First-principles data

[MACE-MPA-0 (machine-learned potential)] Ag1 Cd1 Pd12 Pt2 (space group I4/mmm): θD from the mean sound velocity = 265.4 K
[HSE06] Al5 Co2 Rh1 Ru2 (space group P1): density of states within about 0.4 eV of the Fermi energy = 0.207 states/eV per atom
[PBEsol] Co1 Cu3 Ti4 (space group I4mm), (1 0 0) face, 6.4 Å film: E_vac − EF = 4.27 eV
[MVS] Ta2 Zr1 (space group P6₃/mmc), (101̄0) face, 9.6 Å film: density of states within about 0.2 eV of the Fermi energy = 1.247 states/eV per atom
[LDA] B1 Hf3 Ni2 Rh3 (space group P6̄2m), neutral point defect Hf_Rh, 27-atom cell: density of states within about 0.4 eV of the Fermi energy = 0.473 states/eV per atom
[GFN1-xTB (tight binding)] ordered Sn₀.₁Ge₀.₉ (space group I4̄m2): density of states within about 0.4 eV of the Fermi energy = 0.075 states/eV per atom
[PBEsol] BaYIn2 (space group P4/mmm): B0 = 41 GPa
[PBE0-1/3] Ba₃V₂O₈ (barium orthovanadate) (space group R3̄m), point defect Mg_V, 1 in 4: theoretical E_LUMO − E_HOMO = 3.356 eV, total spin moment ms of the cell = 3 Bohr magnetons, highest spin magnetic moment among all atomic sites = 0.842 Bohr magnetons